Q: What does r2SCAN+rVV10 give for Hg2RuBr8 (space group P-1)?
A: The electron mass (at 2° from c) is 2.1 m_e and the electron mass (at 2° from a) is 3.2 m_e.

Task: estimate the r2SCAN result for aluminum oxide (space group Pnnm).
Answer: electron mass (along c) 0.43 m_e, electron mass (along a) 0.46 m_e and electron mass (along b) 0.52 m_e

Task: estimate the r2SCAN+rVV10 result for KBa2P5 (space group Cmc21).
Answer: electron mass (along a) 0.41 m_e, electron mass (along b) 1.0 m_e and electron mass (along c) 1.3 m_e

Q: What does r2SCAN+U give for MnMoF6 (space group P-1)?
A: The electron mass (along [1−1−1]) is 9.1 m_e.